crystal; symmetry; case; functional; remark; result
(101)-oriented alpha-cristobalite SiO2 with 4.9 Q3 Si-OH surface sites per nm²; -; band of the antisymmetric C-H stretch of CH3 bonded to Si (6 modes per cell) at the reacting site before the step O-SiMe3* + SiH2Cl2 → O-SiH2Cl* + SiMe3Cl (earlier: SiMe3(NMe2) binds at O-H and loses NMe2 as HNMe2), 1.6 nm² supercell; rev-vdW-DF2; not checked against measurements; IR intensity per cell with the field normal to the surface 14 km/mol
vanadium aluminum carbide (V2AlC); No. 194; vacancy-mediated migration of iridium, on the Al sublattice, in a pair with one Al vacancy; optB86b-vdW on r2SCAN geometries; "not checked against measurements; activation energies built on it missed their lab check"; "activation energy for migration within the (001) plane 1.10 eV; E_saddle,max (solute hops) − E_min (solute–vacancy pair) 1.10 eV"
amorphous InGaZnO4 surface carrying 6.9 × 10¹⁴ OH/cm²; -; "band of the symmetric Si-Cl stretch of Cl bonded to Si (the 2nd highest in wavenumber of 3 such; one mode per cell) at the reacting site after the step O-H* + Si2Cl6 → O-Si(SiCl3)Cl2* + HCl (SiCl3 = trichlorosilyl), 1.2 nm² supercell"; rev-vdW-DF2; "not checked against measurements; one small patch, and a learned potential made the glass; the product may have lower forms"; IR intensity per cell with the field normal to the surface 15 km/mol
a-InGaO (In:Ga = 1:2); -; O atom (bonded to 1 In and 2 Ga at 1.79 to 2.12 Å), non-defective cell, melt-quench realization 7; HSE06 on r2SCAN geometries; "such values missed their lab check; a learned potential made the glass"; NQCC C_Q for ¹⁷O 5.23 MHz